r2SCAN meta-GGA predicts that scandium trialuminide (space group Pm-3m) (L12 structure, in biaxial tension in (100), equal strains in the plane, free along its normal) has a d(Al–Sc) of the most stretched bond at biaxial strain ε = 0% of 2.887 Å, a d(Al–Sc) of the most stretched bond at biaxial strain ε = 0.8% of 2.910 Å, a d(Al–Sc) of the most stretched bond at biaxial strain ε = 2% of 2.945 Å, a d(Al–Sc) of the most stretched bond at biaxial strain ε = 4% of 3.002 Å, a d(Al–Sc) of the most stretched bond at biaxial strain ε = 6% of 3.060 Å and a d(Al–Sc) of the most stretched bond at biaxial strain ε = 8% of 3.118 Å.